DFT results

crystal & case & theory & remark & Rice-Wang embrittlement energy per solute atom, signed negative for embrittlers and positive for cohesion enhancers, solute not redistributed after cleavage [eV] \\
\hline
Ti at the fcc Cu Σ13 (510)[001] symmetric tilt boundary & area per solute atom of 0.98 nm² & RPBE & only its sign in r2SCAN was checked against measurements & 1.11 \\